## TaNi in P4/mmm
HSE06 results
density of electronic states g(E) within roughly 0.4 eV on either side of the Fermi level: 0.729 states/eV per atom

## Ni5GaSe2, neutral Se-site vacancy (V_Se) in a sheet, pure-element reservoirs, 32-atom supercell
PBEsol results
formation energy E_f: 2.71 eV

## cubic Ba3Ta4O12 in Im-3m, #229, O-site S (S_O), 4.17% S-doped
PBEsol results
density of electronic states g(E) within roughly 0.4 eV on either side of the Fermi level: 0.181 states/eV per atom

## monoclinic BeZn2CdSeTe3 in Cm, #8
PET-OMAD-S (machine-learned potential) results
bulk elastic modulus: 50 GPa

## ScHfRuNi in F-43m, Au substituting for Ru, 1 in 8
r2SCAN results
density of electronic states g(E) within roughly 0.4 eV on either side of the Fermi level: 0.666 states/eV per atom

## monoclinic CsRbAg6Te3S in Cm, #8
PBEsol results
formation energy per atom: -0.32 eV/atom

## orthorhombic ordered Ga0.5Al0.5N in Pna21, #33, (010) surface plane, 6.3-Å-thick slab
r2SCAN results
nearest-neighbor distance averaged over all atoms: 1.834 Å
z_max − z_min of the slab's atomic positions: 4.774 Å
closest atom–atom distance: 1.781 Å

## tetragonal W4Mn in I4/m, #87, (100) surface plane, 6.9-Å-thick slab
r2SCAN+rVV10 results
calculated energy band gap: 0.00 eV

## LiPd2 in Fd-3m, neutral Pd-on-Li antisite, 24-atom cell, Li-rich
LDA results
remark: doubtful: it includes the strain energy of another functional's geometry
formation energy E_f: 1.88 eV

## W6Fe7 μ phase
r2SCAN results
density of electronic states g(E) within roughly 0.4 eV on either side of the Fermi level: 0.844 states/eV per atom
spin polarization near E_F: -2.14 %
maximum local spin moment: 2.686 Bohr magnetons

## LiSr2RuO6 in I4/m, (100) surface, 8.2 Å film
r2SCAN results
remark: doubtful: the cells may differ in a second way, such as a distortion that only some of them made, so their differences needn't come from the stated change
specific surface energy: 0.89 J m-2

## monoclinic CaMgCu in P21/c, #14, (010) surface plane, 8.5-Å-thick slab
PBEsol results
density of electronic states g(E) within roughly 0.2 eV on either side of the Fermi level: 0.609 states/eV per atom

## orthorhombic indium tantalate (InTaO4) in Cmmm, #65, (100) surface plane, 16.9-Å-thick slab
LDA results
conduction band minimum below the vacuum level: 6.44 eV

## tetragonal gadolinium ditelluride (GdTe2) in P4/nmm, #129, (100) surface plane, 8.8-Å-thick slab
HISS results
conduction band minimum below the vacuum level: 4.63 eV

## tetragonal ordered In0.5Al0.5Bi in I-42d, #122
vdW-DF3-opt1 results
remark: doubtful: it includes the strain energy of another functional's geometry
formation energy per atom: 0.05 eV/atom

## tetragonal ordered CdS0.8Te0.2 in I-4m2, #119, (100) surface plane, 8.5-Å-thick slab
PBEsol results
specific surface energy: 0.36 J m-2

## tetragonal SrAg2Te2 in I4/mmm, #139
PBEsol results
remark: without LO-TO splitting
maximum zone-center phonon frequency (no LO-TO splitting): 133 cm-1

## monoclinic La2Ir2Al2Ga in C2/m, #12
HSE06 results
density of electronic states g(E) within roughly 0.4 eV on either side of the Fermi level: 0.455 states/eV per atom
Voigt–Reuss–Hill shear modulus: 45.55 GPa
Hill Young's modulus E_H: 119.4 GPa
maximum zone-centre phonon frequency ω_max of the modelled cell: 325.6 cm-1
Voigt-Reuss-Hill Poisson ratio ν_VRH: 0.310
polycrystalline longitudinal sound velocity: 4.295 km s⁻¹

## Ga6TeSe2S3 in P3m1
SOGGA11 results
remark: doubtful: it includes the strain energy of another functional's geometry
formation energy per atom: -0.42 eV/atom

## trigonal Ni9Ag2AuC3 in P-3m1, #164
optPBE-vdW results
formation energy per atom: 0.10 eV/atom

## monoclinic zinc tungstate (ZnWO4) in P2/c, #13, W-site Ru (Ru_W), 1 of 4 replaced
HSE06 results
calculated energy gap between occupied and unoccupied states: 1.819 eV
total spin magnetic moment of the cell: 2 Bohr magnetons
maximum local spin moment: 0.994 Bohr magnetons

## triclinic ordered YSe0.25S1.75 in P1, #1
PBEsol results
calculated energy band gap: 1.61 eV

## orthorhombic ordered W0.5Mo0.5S2 in Cmm2, #35, sheet, 4-layer stack
HSEsol results
calculated direct band gap: 2.159 eV
expt.: bulk W0.5Mo0.5S2 (alloy, P63/mmc): smallest direct gap 1.86 eV (300 K, A exciton transition energy, exciton binding not added)

## tetragonal AgTeCl5F in I4mm, #107
PET-MAD-S 1.6 (machine-learned potential) results
volume: 30.2 A^3/atom

## TiTaCo2Al4 in P4mm
r2SCAN+rVV10 results
density of electronic states g(E) within roughly 0.4 eV on either side of the Fermi level: 0.615 states/eV per atom

## tetragonal Hf5Te4 in I4/m, #87, Te-site P (P_Te), 1 of 12 replaced
r2SCAN results
density of electronic states g(E) within roughly 0.4 eV on either side of the Fermi level: 0.578 states/eV per atom

## trigonal HfV3Ga2N2 in P3m1, #156, neutral vanadium on the Hf site, pure-element reservoirs, 32-atom supercell
rVV10 results
remark: doubtful: it includes the strain energy of another functional's geometry
formation energy E_f: 0.13 eV

## tetragonal BeAg2SiTe4 in I-4, #82
HSE06 results
median of the optical transition energies: 4.997 eV

## Cr3Si in Pm-3n, Nb substituting for Cr, 1 in 24
HISS results
density of electronic states g(E) within roughly 0.4 eV on either side of the Fermi level: 0.405 states/eV per atom

## orthorhombic ordered Sc0.6Ga0.4N in Immm, #71, (010) surface plane, 4.4-Å-thick slab
PBEsol results
ionization potential (IP): 4.14 eV

## Mg4Pd3In in P4/mmm, neutral Mg-on-In antisite, 32-atom cell
HSE06 results
density of electronic states g(E) within roughly 0.4 eV on either side of the Fermi level: 0.293 states/eV per atom

## BaAg2 in Cmmm, Zn substituting for Ag, 1 in 16
MS-PBEl results
remark: doubtful
density of electronic states g(E) within roughly 0.4 eV on either side of the Fermi level: 0.440 states/eV per atom